Calculated properties

According to LDA, Fe replacing Co (Fe_Co) (site 4 of 5) in Co5Pt7 (space group Cm, no. 8) (1/15 substitution) has a density of electronic states g(E) within roughly 0.4 eV on either side of the Fermi level of 1.191 states/eV per atom, a spin polarisation in the vicinity of the Fermi level of -38.92 %, a net spin magnetization integrated over the cell of 33.7 μB and a largest local magnetic moment (spin contribution) of 2.809 μB.

At the r2SCAN level, the (100) surface of LaNiRhSn2 (space group P4/nmm) (8.8 Å film) shows an E_vac − EF of 4.07 eV.

According to r2SCAN+rVV10, the (11-20) LaRuCo2 surface (space group R3m, no. 160) (8.3 Å thick film) has a density of electronic states g(E) within roughly 0.2 eV on either side of the Fermi level of 0.697 states/eV per atom, a spin polarisation in the vicinity of the Fermi level of -33.26 % and a largest local magnetic moment (spin contribution) of 2.070 μB.

At the r2SCAN-L level, the (110) ordered Mg0.5Zn0.5SiO3 surface (space group C2/c, no. 15) (12.9 Å thick film) (remark: doubtful: it includes the strain energy of another functional's geometry) shows a surface energy of 1.03 J/m^2.

At the HSE06 level, Al2AsBi (space group I-42d) shows a computed widest band gap in the vicinity of the Fermi level of 1.327 eV and a computed electronic gap between occupied and empty levels of 1.327 eV.

According to r2SCAN+rVV10+SOC, the (11-20) surface of W4Mo3 (space group R3m) (11.1 Å film) has a density of electronic states g(E) within roughly 0.2 eV on either side of the Fermi level of 0.647 states/eV per atom.

At the PET-MAD-S 1.6 (machine-learned potential) level, neutral Sn on the Pb site (Sn_Pb) (site 4 of 4) in ordered Pb4SnS2.5Se2.5 (space group P-1, no. 2) (40-site supercell, all Δμ = 0 relative to the elemental phases) (remark: doubtful: the cells may differ in a second way, such as a distortion that only some of them made, so their differences needn't come from the stated change) shows a defect formation energy of 0.54 eV.

According to r2SCAN, Sc4SnBiN2 (space group P-6m2, no. 187) has a density of electronic states g(E) within roughly 0.2 eV on either side of the Fermi level of 0.453 states/eV per atom.

At the LDA level, a (110)-cut slab of Pd2AuBi (≈9-Å-thick layer) (remark: doubtful) shows a density of electronic states g(E) within roughly 0.2 eV on either side of the Fermi level of 0.453 states/eV per atom.

According to r2SCAN, C replacing B (C_B) in Co21Ga2B6 (space group Fm-3m, no. 225) (1/6 substitution) has a density of electronic states g(E) within roughly 0.4 eV on either side of the Fermi level of 0.900 states/eV per atom, a spin polarisation in the vicinity of the Fermi level of -57.45 %, a net spin magnetization integrated over the cell of 26.64 μB and a largest local magnetic moment (spin contribution) of 2.036 μB.

According to r2SCAN, CdGeP2 (space group Cm) has a density of electronic states g(E) within roughly 0.4 eV on either side of the Fermi level of 0.219 states/eV per atom.

According to r2SCAN, the (100) HgSn3SbAs surface (space group P21/m, no. 11) (8.7 Å thick film) has a surface energy of 0.26 J/m^2.

According to PET-OMat-S (machine-learned potential), Hf replacing Nb (Hf_Nb) in MgNb2Ir2 (space group P4/mbm, no. 127) (1/12 substitution) has an energy of substitution of -0.70 eV.

At the r2SCAN level, Ca2In2Bi3 (space group C2/m, no. 12) shows a formation energy from the elements of -0.51 eV atom⁻¹.

At the HSE06 level, the (10-10) AuGa surface (space group P63/mmc, no. 194) (10.0 Å thick film) shows a computed bandgap of 0.00 eV. In the lab, bulk AuGa (B31) shows a band gap of 0 eV (a metal, no gap).

According to rMS-RPBEl, the (100) MgZrAg surface (space group P4/nmm, no. 129) (11.5 Å thick film) has a computed bandgap of 0.00 eV.